Simulation summary

crystal	space group	theory	near-Fermi-level density of states (DOS, window half-width ≈ 0.4 eV) [states/eV per atom]
ordered Ga1.5Al0.5BP3	P-6m2, no. 187	vdW-DF-cx	0.328